Calculated properties

Task: estimate the r2SCAN+rVV10 result for ThCr2Si2-type BaPd2As2(103) surface.
Answer: surface energy γ 0.71 J m⁻²

Q: What does r2SCAN+rVV10 give for the (101) surface of YReB2 (space group Pnma)?
A: The surface energy γ is 2.55 J m⁻².

Q: What does r2SCAN+rVV10 give for monoclinic RbSiHS(001) surface (space group P21/m)?
A: The surface energy γ is 0.20 J m⁻².

Q: What does r2SCAN+rVV10 give for cubic NiSbSe(100) surface (space group P213) (no spin)?
A: The surface energy γ is 0.72 J m⁻².

Q: What does r2SCAN meta-GGA give for trigonal HfInB(0001) surface (space group P-3m1)?
A: The surface energy γ is 0.36 J m⁻².

Task: estimate the r2SCAN+rVV10 result for trigonal Cu2B3N3I2(0001) surface (space group P321) (another cut).
Answer: surface energy γ 0.33 J m⁻²

Task: estimate the r2SCAN meta-GGA result for trigonal PtAg2(10-10) surface (space group P-3m1).
Answer: surface energy γ 1.27 J m⁻²

Task: estimate the r2SCAN+rVV10 result for the (110) surface of HfRh (space group Pm-3m).
Answer: surface energy γ 1.84 J m⁻²

Q: What does DFT (PBE) give for orthorhombic RbPt2Ge2(001) surface (space group Fmmm)?
A: The surface energy γ is 0.24 J m⁻².

Q: What does r2SCAN+rVV10 give for orthorhombic ZrRhZn(001) surface (space group Cmcm)?
A: The surface energy γ is 2.04 J m⁻².

Task: estimate the r2SCAN meta-GGA result for tetragonal NaGa4(112) surface (space group I4/mmm).
Answer: surface energy γ 0.65 J m⁻²

Q: What does DFT (PBE) give for tetragonal Sc2ZrAl(112) surface (space group I4/mmm)?
A: The surface energy γ is 1.33 J m⁻².

Task: estimate the DFT (PBE) result for trigonal Ba2Rh(0001) surface (space group P-3m1).
Answer: surface energy γ 0.11 J m⁻²

Q: What does r2SCAN+rVV10 give for hexagonal Pt2B(10-13) surface (space group P63/mmc)?
A: The surface energy γ is 1.72 J m⁻².

Q: What does r2SCAN meta-GGA give for orthorhombic Li2BaO2(010) surface (space group Pnma)?
A: The surface energy γ is 0.72 J m⁻².

Task: estimate the r2SCAN+rVV10 result for B2 TiZn(210) surface (space group Pm-3m).
Answer: surface energy γ 2.45 J m⁻²

Task: estimate the r2SCAN+rVV10 result for the (100) surface of B19 VPt (space group Pmma).
Answer: surface energy γ 2.63 J m⁻²

Q: What does DFT (PBE) give for hexagonal Nb3S4(10-10) surface (space group P63/m)?
A: The surface energy γ is 0.71 J m⁻².

Q: What does r2SCAN meta-GGA give for the (001) surface of CaHf4Pd3 (space group P4/mmm) (another cut)?
A: The surface energy γ is 1.30 J m⁻².

Task: estimate the r2SCAN meta-GGA result for monoclinic Ta3Ru2CuSn3(010) surface (space group Cc).
Answer: surface energy γ 2.03 J m⁻²

Task: estimate the r2SCAN+rVV10 result for the (112) surface of Cs2SnF4 (space group I4mm).
Answer: surface energy γ 0.17 J m⁻²

Q: What does r2SCAN+rVV10 give for monoclinic BiCdO2Cl(001) surface (space group C2/m)?
A: The surface energy γ is 0.11 J m⁻².

Task: estimate the r2SCAN meta-GGA result for monoclinic CoAl3O6(100) surface (space group Pc) (no spin).
Answer: surface energy γ 1.97 J m⁻²

Q: What does r2SCAN meta-GGA give for tetragonal PrAlSi(105) surface (space group I41md)?
A: The surface energy γ is 1.24 J m⁻².

Q: What does r2SCAN meta-GGA give for cubic plumbous fluoride(331) surface (space group Fm-3m)?
A: The surface energy γ is 0.28 J m⁻².

Q: What does r2SCAN+rVV10 give for the (120) surface of Ba3GeO (space group Pnma) (remark: perhaps lowered by a distortion)?
A: The surface energy γ is 0.67 J m⁻².

Q: What does r2SCAN+rVV10 give for monoclinic PbCdI4(201) surface (space group C2/m)?
A: The surface energy γ is 0.20 J m⁻².

Task: estimate the r2SCAN+rVV10 result for hexagonal ThIr2H2(10-10) surface (space group P6/mmm).
Answer: surface energy γ 2.30 J m⁻²

Task: estimate the r2SCAN meta-GGA result for tetragonal CaThGe3(001) surface (space group P-4m2).
Answer: surface energy γ 0.48 J m⁻²

Q: What does r2SCAN meta-GGA give for tetragonal K2Sr2Ta3O10(101) surface (space group I4/mmm)?
A: The surface energy γ is 1.12 J m⁻².

Task: estimate the r2SCAN+rVV10 result for hexagonal ZrBeSi(10-13) surface (space group P63/mmc).
Answer: surface energy γ 2.52 J m⁻²

Task: estimate the r2SCAN+rVV10 result for the (112) surface of LaNiSi (space group I41md) (no spin).
Answer: surface energy γ 1.30 J m⁻²